First-principles data

crystal & space group & method & remark & result & lab value \\
\hline
elpasolite Cs2NaYF6 & Fm-3m & HSE06 & - & calculated E$_g$ (direct) 9.30 eV & - \\
PbBiO2F & Pnma & HSE06 & - & calculated E$_g$ (direct) 4.13 eV & - \\
K2NaInP2 & Ibam & HSEsol & - & calculated E$_g$ (direct) 1.84 eV; density ρ 2.88 g cm⁻³; energy above the convex hull of competing phases -47 meV/atom & K2NaInP2 (phase not stated): density 2.813 g/cm³ (orthorhombic, X-ray density) \\
zinc cyanamide & R-3m & HSE06 & - & calculated E$_g$ (direct) 4.76 eV & - \\
zirconium nitride iodide & P-1 & PBE & - & calculated E$_g$ (direct) 1.42 eV & - \\
Tl2HgTe2 & P21/c & HSE06 & - & calculated E$_g$ (direct) 1.08 eV & - \\
Zn$_2$TcO$_4$ (zinc technetium oxide) & Imma & r²SCANh & - & calculated E$_g$ (direct) 2.63 eV; density ρ 6.27 g cm⁻³ & - \\
K$_2$NiFeO$_4$ (potassium nickel iron oxide) & I-4 & HSE06 & - & calculated E$_g$ (direct) 3.00 eV & - \\
La2SnTe3 & P-4m2 & HSEsol & - & calculated E$_g$ (direct) 0.38 eV; density ρ 7.03 g cm⁻³; energy above the convex hull of competing phases 28 meV/atom & - \\
CuBe2AlSe4 & Pc & HSE06 & - & calculated E$_g$ (direct) 3.23 eV & - \\
cesium selenide & Cmce & HSE06 & - & calculated E$_g$ (direct) 1.96 eV & - \\
LiCaScF6 & P-31c & HSE06 & - & calculated E$_g$ (direct) 9.72 eV & - \\
ErAl$_3$O$_6$ (erbium aluminum oxide) & C2/c & PBE & 4f levels left out & calculated E$_g$ (direct) 4.63 eV & - \\
Au6 Br2 S1 & Pmm2 & r²SCAN+rVV10 & - & calculated E$_g$ (direct) 0.49 eV & - \\
SrLu$_2$ZnO$_5$ (strontium lutetium zinc oxide) & Immm & HSE06 & - & calculated E$_g$ (direct) 4.85 eV & - \\
RbLiS & P213 & r2SCAN & - & calculated E$_g$ (direct) 3.51 eV & - \\
AgAuBr$_4$ (silver gold bromide) & I4/mcm & HSE06 & - & calculated E$_g$ (direct) 1.41 eV & - \\
TlLaSe$_2$ (thallium lanthanum selenide) & R-3m & HSE06 & - & calculated E$_g$ (direct) 2.58 eV; density ρ 6.35 g cm⁻³ & - \\
BaLa$_2$O$_4$ (barium lanthanum oxide) & Fd-3m & r2SCAN & - & calculated E$_g$ (direct) 3.95 eV & - \\
monoclinic yttrium oxide & C2/m & HSE06 & - & calculated E$_g$ (direct) 5.83 eV & Y2O3 (Ia-3): band gap 5.5 eV \\
CsTaB2O6 & Pmn21 & HSE06 & - & calculated E$_g$ (direct) 5.37 eV; calculated E$_g$^SOC 5.01 eV; density ρ 4.89 g cm⁻³; energy above the convex hull of competing phases -23 meV/atom & - \\
LiH2PO4·H2O & C2 & r²SCAN+D4 & - & calculated E$_g$ (direct) 6.44 eV & - \\
Zn$_2$BeMoN$_4$ (zinc beryllium molybdenum nitride) & I-4 & HSE06 & - & calculated E$_g$ (direct) 3.31 eV & - \\
cubic rubidium hexafluorosilicate & - & PBE & - & calculated E$_g$ (direct) 6.95 eV & - \\